Calculations on an O vacancy near the interface of orthorhombic Hf0.5Zr0.5O2(100) on amorphous SiO2 (5.7 Å into the orthorhombic Hf0.5Zr0.5O2 from interface 2, at a site bonded to 2 Hf + 1 Zr) with HSE (remark: one site in one model; a metastable level; the defect moves or rebonds away from this site; a nearby site is lower; a lower state of another sort isn't counted; this method missed its lab check; includes rebonding) yield a vertical level above valence band of orthorhombic Hf0.5Zr0.5O2 (charge +2 to +1) of 5.34 eV, a vertical level above valence band of orthorhombic Hf0.5Zr0.5O2 (charge +1 to +2) of 2.46 eV and a mass-weighted displacement ΔQ between the charge states (+2/+1) of 11.5 amu^½ Å.